DFT results

| Formula | Symmetry | Case | Functional | Result |
|---|---|---|---|---|
| Hf5W2C6O2 | R-3m, no. 166 | face: (0 0 1) | DFT (r2SCAN) | surface energy of the most stable (001) termination 2.17 J m-2; Φ_(001) (most stable termination) 3.86 eV |
| Ba2Pa2O7 | Fd-3m | face: (0 0 1) | DFT (r2SCAN) | surface energy of the most stable (001) termination 0.89 J m-2 |